First-principles data

* Si-terminated C49-TiSi₂(021) slab (cell edges a < c < b) with adsorbed SiH₃OCH(CH₃)₂: detailed balance with unit sticking on optB88-vdW//rev-vdW-DF2 (remark: the same calculation in rev-vdW-DF2 missed its lab check on binding energies) log10 of the desorption rate constant in s⁻¹ at 200 °C 10.8, log10 of the desorption rate constant in s⁻¹ at 300 °C 11.8, log10 of the desorption rate constant in s⁻¹ at 400 °C 12.5